First-principles data

Q: What does HSE06 hybrid DFT give for substitutional F on the O site next to an O-site vacancy (F(O)–V(O)) in O4SiZr [I4_1/amd, no. 141] (charge 0, spin 1/2, about Cs symmetry, nucleus: O with 1 Si at 1.63 Å and 2 Zr at 2.14 to 2.29 Å, 5.11 Å from the atom with the most spin) (remark: this charge is never the stable one)?
A: The principal ¹⁷O hyperfine value (smallest in size) is -8.06 MHz, the principal ¹⁷O hyperfine value (middle in size) is -8.07 MHz, the principal ¹⁷O hyperfine value (largest in size) is -11.2 MHz and the core-polarization part of the isotropic ¹⁷O hyperfine coupling is 0.63 MHz.

Q: What does GGA-PBEsol give for the band of the antisymmetric C-H stretch of CH3 bonded to N (the higher in wavenumber of 2 such; 6 modes per cell) at the reacting site after the step Hf(NEtMe)4 → Hf(NEtMe)3* + NEtMe* on clean germanium (100) surface with p(2×2) dimer buckling (1.3 nm² cell) (remark: another conformer than in r2SCAN+rVV10; the product may have lower forms)?
A: The harmonic wavenumber (intensity-weighted mean) is 2974 cm-1.

Task: estimate the r2SCAN molecular dynamics result for the recoil ejection of H from the surface of bare buckled-dimer Si(100)-p(2×2) + H (3.4 nm⁻²) (kick along the outward normal to the H atom, which has 1 H-Si bond to the surface and is outermost, 1.18 nm² cell at 0 K) (remark: this method missed its lab check on differences between elements' cohesive energies).
Answer: threshold recoil energy 3.60 eV and ratio of the threshold recoil energy to the frozen-atom removal energy 1.03

Task: estimate the r2SCAN+rVV10 result for an isolated Ti adatom on Mo(110) under 3% biaxial compressive strain (remark: not checked against measurements).
Answer: hopping diffusion barrier in the easiest direction 0.355 eV

Task: estimate the ωB97X-D3(BJ) result for the entrance-channel complex of the gas-phase YCl3 + SiHCl3 → Y(SiCl3)Cl2 + HCl silylation (singlet).
Answer: entropy at 298 K and 1 bar relative to the separated reactants -160.7 J/(mol K), Y-Cl distance (shorter additional bond between the two reactants) 2.90 Å, Y-Cl Mayer bond order (shorter additional bond between the two reactants) 0.24, Y-Cl distance (longer additional bond between the two reactants) 2.91 Å, Y-Cl Mayer bond order (longer additional bond between the two reactants) 0.24 and total Hirshfeld charge on the first reactant's atoms -0.37 e

Q: What does RPBE-D3//r2SCAN+rVV10 give for RuCp2 adsorbed on β-Si3N4(10-10) with 4.5 NH2 and 4.5 NH per nm² (coverage 0.76 per nm², intact) (remark: not checked against measurements)?
A: The adsorption energy (negative if bound) is -0.88 eV.

Task: estimate the r2SCAN+rVV10 result for Nb_2 cluster on the clean MgO(100) surface (lowest form found, unreacted with the surface) (remark: this method missed its lab check).
Answer: binding energy per atom against isolated adatoms (positive if bound) 1.54 eV, energy to detach one atom as an isolated adatom 3.07 eV, energy per atom relative to the bulk metal 3.56 eV and binding energy per atom against free atoms (positive if bound) 3.20 eV

Task: estimate the PBEsol on r2SCAN geometries result for dissolved Rh in CHf [Fm-3m, no. 225] (rich limits set by the pure elements or spontaneous vacancies, ignoring other compounds) (remark: the same calculation in r2SCAN missed its lab check).
Answer: equilibrium activation energy of diffusion by C vacancies, from its most stable site (Hf-rich) 2.77 eV and equilibrium activation energy of diffusion by C vacancies, from its most stable site (C-rich) 6.42 eV

Q: What does r2SCAN+rVV10 give for a gain peak (mostly the antisymmetric deformation of CH3 bonded to Pt) in the infrared difference spectrum (after less before, reacting groups only, field normal to the surface, 20 cm-1 line width) of the step Pt(MeCp)Me3 → C9H15Pt* + H* (Pt(MeCp)Me3 dissociates at a C-H bond of the ring's methyl) on Ir(111), with a quarter layer of O in fcc hollows (2×2) (1.0 nm² cell) (remark: such values missed their lab check in r2SCAN+rVV10; the product may have lower forms)?
A: The harmonic wavenumber is 1456 cm-1.

Q: What does HSE06 on r2SCAN geometries give for Sn on C's site at the 30° Shockley partial in C [Fd-3m] (Burgers vector 1/6⟨112⟩, line along ⟨110⟩, glide plane (111), core structure: glide set, with its core atoms paired along the line, one defect per 10.1 Å of line) (remark: not checked against measurements)?
A: The most stable charge state (at the core, Fermi level at mid-gap) is 0.00 e, the most stable charge state (in the bulk, Fermi level at mid-gap) is 0.00 e, the transition level above the bulk valence band (+1/0, at the core) is 0.26 eV, the transition level above the bulk valence band (0/-1, at the core) is 4.12 eV and the transition level above the bulk valence band (-1/-2, at the core) is 4.34 eV.

Task: estimate the LAK on r2SCAN geometries result for an O atom (bonded to 2 In and 1 Ga; 2.24 Å from the defect) at an O vacancy (charge +2; the missing O was bonded to 1 In and 2 Ga; nearest metals Ga at 1.9 Å, In at 2.0 Å, Ga at 2.2 Å, In at 2.9 Å and Ga at 3.6 Å) in In-Ga-Zn oxide (amorphous, 2:3:1 metal atomic ratio) (remark: such values missed their lab check; a learned potential made the glass; includes a lasting rearrangement of the glass).
Answer: quadrupole coupling C_Q of ¹⁷O 6.30 MHz

Q: What does PBEsol on HSE06 geometries give for substitutional In on the Hf site next to interstitial H (In(Hf)–H(i)) in baddeleyite-type HfO2 (charge -1, spin 1/2, about C1 symmetry) (remark: this charge is never the stable one)?
A: The net spin on all the H atoms is 0.01 electrons, the net spin on all the Hf atoms is 0.62 electrons, the net spin on all the In atoms is 0.00 electrons and the net spin on all the O atoms is 0.36 electrons.